Ba2PtPd (P21/m), (010) surface, 6.9 Å film
functional: PBEsol
work function: 2.69 eV

rock-salt zirconium nitride (001), 11.4 Å slab
functional: LDA
work function: 2.56 eV
experiment: ZrN (Fm-3m): work function 3.9 eV

Sc₅HfZn₆ (010) (Cmmm, #65), 20.9 Å slab
functional: mBEEF
work function: 3.89 eV

TaMnCo₂ (110) (Fm3̄m, #225), 8.3 Å slab
functional: vdW-DF-C09
remark: doubtful: the result may owe much to the strain of another method's geometry
work function: 4.50 eV

Co2Pt3Cu (P4/mmm), (101) surface, 10.4 Å film
functional: r2SCAN
work function: 4.68 eV

Pd₃In (0001) (P6₃/mmc, #194), 9.1 Å slab
functional: r2SCAN
work function: 4.82 eV

PdIn (100) (C2/m, #12), 6.6 Å slab
functional: r2SCAN
work function: 4.26 eV

TiS2 (P63mc), sheet, 1 layer
functional: LDA
remark: doubtful
work function: 5.96 eV

Hf₅Fe₄Pd (101) (P4/mmm, #123), 9.1 Å slab
functional: HSE06
work function: 3.87 eV

Hf₂CuGa (110) (Fm3̄m, #225), 4.6 Å slab
functional: r2SCAN
work function: 4.24 eV

Ni₇GaP₂ (100) (I4/mmm, #139), 5.4 Å slab
functional: r²SCAN+rVV10
work function: 4.72 eV

Sc₄Ru₃Ga (101̄0) (R3̄m, #166), 6.5 Å slab
functional: HSE06
work function: 3.50 eV